| compound | symmetry | system | theory | result |
|---|---|---|---|---|
| Mg7NiO8 | P4/mmm | for T = 600 K | r2SCAN+U | κL 16 W/m·K; lattice thermal conductivity κ_pure of isotopically pure material 16 W/m·K; lattice thermal conductivity at a grain size of 100 nm 9.3 W/m·K; thermal diffusivity due to phonons 3.9 mm²/s; ρc_v 4.13 MJ/(m³ K); heat-capacity-weighted phonon–phonon linewidth in per cent of frequency 2.1 |
| Ba2YInS5 | Cmc21 | for T = 600 K | r2SCAN+rVV10 | lattice thermal conductivity along the a axis 1.9 W/m·K; lattice thermal conductivity along [010] 0.66 W/m·K; c-axis lattice thermal conductivity 0.91 W/m·K |